* CaSe2 in I4/mcm, absolute temperature 300 K: DFT-r2SCAN single-grain lattice thermal conductivity κ_l (a axis, 100 nm grain) 2.7 W m⁻¹ K⁻¹, κ_L along b in a single 100 nm grain 2.7 W m⁻¹ K⁻¹, κ_L along c in a single 100 nm grain 2.1 W m⁻¹ K⁻¹
* PdAsSe in P213: DFT-r2SCAN critical temperature for superconductivity with Coulomb parameter μ* = 0.10 1.9 K, critical temperature for superconductivity with Coulomb parameter μ* = 0.16 0.54 K
* L12 TiIr3 in Pm-3m: PBEsol + SOC resistivity ρ at 300 K 13.0 uOhm cm
* CaMg5Bi4 in P-3m1: HSE06 + SOC intrinsic electrical conductivity divided by the relaxation time at 300 K 2.8 ×10¹⁸ per Ω m s, intrinsic electrical conductivity divided by the relaxation time at 600 K 5.9 ×10¹⁸ per Ω m s, intrinsic electrical conductivity divided by the relaxation time at 900 K 9.7 ×10¹⁸ per Ω m s
* HgZnO2 in Pna21: DFT-r2SCAN average on-site harmonic force constant for mercury 222 N/m, average on-site harmonic force constant for zinc 177 N/m, average on-site harmonic force constant for oxygen 193 N/m
* Cu3VTe2S2 in Cmm2: DFT-r2SCAN electron Fröhlich coupling constant 0.187, electron-polaron binding energy E_b 5.0 meV, effective mass of the electron polaron 1.5 mₑ, Frohlich coupling strength for holes 0.106, hole polaron binding energy 2.8 meV, polaron mass for holes 0.48 mₑ
* cobalt(II) metaphosphate (CoP2O6) in C2/c: r²SCAN+U net magnetization 0.17 Bohr magnetons per atom
* Ga2Se5 in C2/m, valence-band holes: r²SCAN + SOC (S²σ/τ)_max at T = 300 K 14 ×10¹⁰ W/(m K² s), (S²σ/τ)_max at T = 600 K 32 ×10¹⁰ W/(m K² s), (S²σ/τ)_max at T = 900 K 45 ×10¹⁰ W/(m K² s)